Computed values

Sc8BiSbTe6 (Fmm2), -2% uniaxial strain along [010] by SevenNet-0 (machine-learned potential) → energy difference ΔE with respect to the unstrained lattice 1.925 meV/atom, stress along the uniaxial loading direction (positive for tension) -1.168 GPa
Sr2GaP2O8F2 (P21/c), +1.5% biaxial strain in the (001) plane by r²SCAN → energy difference ΔE with respect to the unstrained lattice 2.644 meV/atom, half-trace of the in-plane stress tensor (compression negative) 2.159 GPa
stannite-type copper cadmium tin selenide, sheared by +4.5% between the [100] and [001] axes by r²SCAN → energy difference ΔE with respect to the unstrained lattice 4.669 meV/atom, shear component of the stress tensor 1.358 GPa
AlGa4InN6 (R3, No. 146), +1% (11-20) biaxial strain by PBEsol → energy difference ΔE with respect to the unstrained lattice 2.478 meV/atom, half-trace of the in-plane stress tensor (compression negative) 3.458 GPa
Co3GeSi (Cmcm, No. 63), biaxially strained by -2.4% in the (001) plane, cell otherwise fixed by PET-OMat-S (machine-learned potential) → energy difference ΔE with respect to the unstrained lattice 18.43 meV/atom, half-trace of the in-plane stress tensor (compression negative) -10.88 GPa
PtMn (P4/mmm), +2.25% uniaxial strain along [100], other dimensions held by PBEsol → energy difference ΔE with respect to the unstrained lattice 7.139 meV/atom, stress along the uniaxial loading direction (positive for tension) 7.152 GPa
CoNi2Pd (P4/mmm, No. 123), biaxially strained by +2% in the (001) plane, cell otherwise fixed by EAM (force field) → energy difference ΔE with respect to the unstrained lattice 9.590 meV/atom, half-trace of the in-plane stress tensor (compression negative) 5.985 GPa
CoZn5Zr (P4/mmm, No. 123), -1.6% (001) biaxial strain by MACE-MPA-0 (machine-learned potential) → energy difference ΔE with respect to the unstrained lattice 2.751 meV/atom, half-trace of the in-plane stress tensor (compression negative) -1.738 GPa
As3Ga6InSb4 (R3m, No. 160), -2% (0001) biaxial strain by PBEsol → energy difference ΔE with respect to the unstrained lattice 8.729 meV/atom, half-trace of the in-plane stress tensor (compression negative) -2.581 GPa
SeSn3Te2 (I4/mmm, No. 139), +1.5% uniaxial deformation along [001], cell otherwise fixed by PBEsol → energy difference ΔE with respect to the unstrained lattice 2.604 meV/atom, stress along the uniaxial loading direction (positive for tension) 1.839 GPa
SrMg6Al2 (P4/mmm), -0.75% biaxial strain in the (001) plane by TM → energy difference ΔE with respect to the unstrained lattice 0.532 meV/atom, half-trace of the in-plane stress tensor (compression negative) -0.438 GPa
AuRh7 (Fm-3m, No. 225), uniaxial strain ε = -1.2% along [110] by SevenNet-0 (machine-learned potential) → energy difference ΔE with respect to the unstrained lattice 1.254 meV/atom, stress along the uniaxial loading direction (positive for tension) -2.346 GPa
ordered V3Al0.5Ga0.5 (P-4m2, No. 115), -1.5% (001) biaxial strain by PET-OMat-S (machine-learned potential) (remark: doubtful: this method may have relaxed the cell to another structure than the given one) → energy difference ΔE with respect to the unstrained lattice 5.702 meV/atom, half-trace of the in-plane stress tensor (compression negative) -4.670 GPa
trizinc divanadate (Zn3V2O8) (R-3m, No. 166), biaxially strained by +2% in the (0001) plane, cell otherwise fixed by MACE-MPA-0 (machine-learned potential) → energy difference ΔE with respect to the unstrained lattice 7.010 meV/atom, half-trace of the in-plane stress tensor (compression negative) 4.585 GPa
AlMo5 (Cmmm, No. 65), -1.5% (010) biaxial strain by PET-OMat-S (machine-learned potential) → energy difference ΔE with respect to the unstrained lattice 7.147 meV/atom, half-trace of the in-plane stress tensor (compression negative) -4.884 GPa
CuS2Sc5Se6 (R3m, No. 160), -0.5% (0001) biaxial strain by PBEsol → energy difference ΔE with respect to the unstrained lattice 0.401 meV/atom, half-trace of the in-plane stress tensor (compression negative) -0.497 GPa